Calculated properties

| Formula | Space group | System | Method | Remark | Result |
|---|---|---|---|---|---|
| FeC2N2S2 | C2/m | +0.75% uniaxial strain along [100] | r2SCAN | not the ground state | magnetic moment 0.57 μB per atom |
| RuTa3N4 | P-3m1 | - | PBEsol | - | elastic stiffness constant C33 769.2 GPa; elastic stiffness constant C44 194.6 GPa; νH 0.274; vL (polycrystal) 6.513 km/s; S-wave velocity of the polycrystalline material 3.635 km/s; Debye temperature from elastic wave velocities 552.0 K |
| AuTaTiC | R3m | - | r²SCAN+rVV10 | - | formation enthalpy -0.65 eV per atom |
| YO2 | C2/m | - | PBEsol | - | total (electronic + ionic) dielectric constant 11.9 |
| Hf3Sn | Pm-3m | on the lattice of Ti3Sn | PBEsol+SOC | - | theoretical E_gap 0.00 eV |
| CuNiRhZr | Pmmm | - | HSEsol | - | compression modulus 198 GPa |
| SnPb4STe4 | R-3m | (10-10) plane strained biaxially by +1% | r2SCAN | - | V/N 32.9 A^3/atom |
| Ge3Sn4 | R3m | - | PBEsol | metallic, and in good metals electrons carry most of the heat; the lattice part leaves out scattering by electrons, so may be too high | minimum optical phonon frequency ω_min at the Γ point (imaginary modes negative) 23.50 cm^-1; direction-averaged lattice contribution to the thermal conductivity at 300 K 7.651 W/m-K; lattice thermal conductivity κL along c at 300 K 5.578 W/m-K |
| Be5CdS4Te2 | P3m1 | - | PBEsol | doubtful | total (electronic + ionic) dielectric constant 8.7 |
| Mg4IrNiIn2 | P-6m2 | - | r2SCAN | - | electronic density of states near the Fermi level (within about 0.2 eV) 0.531 states/eV per atom |
| NaAgPtBr6 | P312 | - | r2SCAN | - | formation enthalpy -0.80 eV per atom |
| Al3As2Sb | I-4m2 | (001) plane strained biaxially by -4.5% | PET-OMat-S (machine-learned potential) | - | energy relative to the unstrained structure 33.53 meV atom⁻¹; average in-plane stress (tensile positive) -4.878 GPa |